First-principles data

| Compound | System | Functional | Remark | ETS − EIS, with the adsorbed reactant as initial state [eV] | Transition-state energy referenced to the vapor-phase reactant [eV] |
|---|---|---|---|---|---|
| reaction dmbd* → CH3C(CH)C(CH2)CH3* + H* on Ru(0001) | dmbd: 2,3-dimethylbutadiene | optB88-vdW//rev-vdW-DF2 | the same calculation in rev-vdW-DF2 missed its lab check | 0.27 | -2.01 |
| C–O bond scission of adsorbed CO to C* and O* on Mo(321) | - | rev-vdW-DF2 | this method missed its lab check | 0.55 | -1.68 |